Calculated properties

Sb6S2Se2Te5 in P-1, triclinic, neutral Sb(Se) defect, relative to the pure elements, supercell of 30 atoms; BEEF-vdW (remark: doubtful: it includes the strain energy of another functional's geometry); formation energy 1.12 eV
AgAuCa4N2 in Pm, monoclinic, neutral V(Ca) defect (site 1 of 4), relative to the pure elements, supercell of 32 atoms; GGA-PBEsol (remark: doubtful); formation energy 4.14 eV
AuYSi in P-6m2, hexagonal, neutral Si(Au) defect, relative to the pure elements, supercell of 36 atoms; r²SCAN+SOC; formation energy 0.64 eV
SnAl3Ga2Sr5 in P-6m2, hexagonal, neutral Ga(Al) defect, relative to the pure elements, supercell of 33 atoms; PET-MAD-S 1.6 (machine-learned potential); formation energy -0.24 eV